{"compound": "CaB2Se4", "space_group": "Cccm, No. 66", "method": "PBEsol", "modulus of rigidity (Hill average) [GPa]": 28.24, "aggregate Young's modulus Y (VRH) [GPa]": 69.92, "VRH Poisson's ratio": 0.238, "v_L (polycrystal) [km s⁻¹]": 4.314, "isotropic aggregate V_S [km s⁻¹]": 2.530}
{"compound": "Ag4ZnCa", "space_group": "F-43m, No. 216", "method": "MACE-MPA-0 (machine-learned potential)", "modulus of rigidity (Hill average) [GPa]": 14.51, "aggregate Young's modulus Y (VRH) [GPa]": 40.23, "C11 [GPa]": 74.74, "C12 [GPa]": 51.52, "C44 [GPa]": 16.83, "VRH Poisson's ratio": 0.387}